Calculated properties

Compound; Symmetry; System; Functional; Remark; Result; measured
Mg2CdPbF8; I4/mmm; -; DFT (r2SCAN); -; hole effective mass (harmonic mean over directions) 2.646 m0; -
ordered PbS0.5Te0.5; #166; (11-20) facet, t_film = 8.7 Å; DFT (LDA); -; valence band maximum below the vacuum level 4.8 eV; -
La2CdSi; #38; -; DFT (PBE); -; ΔEf -0.5 eV per atom; -
nitrate of potash-IV; -; (010) facet, t_film = 7.9 Å; PBEsol+D3; -; theoretical minimum vertical band gap 2.281 eV; -
disilicon dinitride oxide; -; film with its surfaces parallel to the (110) planes, approximately 9 Å thick, with As on the outermost N sites; DFT (PBEsol); -; theoretical minimum vertical band gap 1.477 eV; -
Sc2VN3; P-3m1; (10-10) surface, 10.5 Å film; DFT (LDA); -; vacuum work function 3.2 eV; -
Ca6Ag6SbAsP4; #174; -; PET-MAD-S 1.6 (machine-learned potential); -; average volume per atom 21 Å3/atom; -
PbFI; -; 2D slab, +1.5% in-plane biaxial strain; PW91; -; valence band maximum below the vacuum level 6.7 eV; -
BiCuSeO; #129; (100) facet, t_film = 7.9 Å; PBEsol+D3; doubtful: it includes the strain energy of another functional's geometry; surface energy σ 1.0 J/m2; -
Ti3AlO6; #146; -; MACE-MPA-0 (machine-learned potential); -; "second-order elastic constant C44 63.72 GPa; highest Γ-point phonon frequency of the simulation cell 612.8 1/cm; Poisson's ratio (Voigt–Reuss–Hill average) 0.370; polycrystalline longitudinal sound velocity 8.098 km/s; transverse elastic wave velocity in the polycrystal 3.675 km/s; Debye characteristic temperature from elastic data 569.5 K"; -
carborundum; #194; (10-10) facet, t_film = 12.4 Å; DFT (PBEsol); -; surface energy σ 3.3 J/m2; SiC (hexagonal, P63mc): mean surface energy = 3 J/m²
ordered GaAs0.6Sb0.4; #8; neutral V(Ga) center (site 5 of 5), pure-element reservoirs, 30-atom supercell; DFT (r2SCAN); doubtful; defect formation enthalpy ΔHf 2.0 eV; -